Computed values

With r2SCAN ΔSCF on r2SCAN+rVV10 geometries, we obtain for a Mn atom (in C3MnO3; bonded to 3 C, and to 2 O of the surface) of the adsorbed product of the step O-H* + Mn(MeCp)(CO)3 → O-Mn(CO)3* + MeCpH on α-cristobalite SiO2(101) with 4.9 single silanols per nm² (coverage 0.61 per nm²) (remark: not checked against measurements; the product may have lower forms; less sure for a transition metal in a compound) a core-level Mn 2p3/2 binding-energy shift (relative to Mn bonded to 8 C in gaseous Mn(MeCp)(CO)3) of 0.77 eV, an initial-state part of the Mn 2p3/2 shift (relative to Mn bonded to 8 C in gaseous Mn(MeCp)(CO)3) of 1.02 eV and a final-state (screening) part of the Mn 2p3/2 shift (relative to Mn bonded to 8 C in gaseous Mn(MeCp)(CO)3) of -0.25 eV.